Co₈Ge₃Mn₅ (R3̄m) was studied in r²SCAN, where its heat of formation equals -0.24 eV/atom.
AuHO₂ (Pmn2₁) was studied in HSE, where its heat of formation equals -0.34 eV/atom.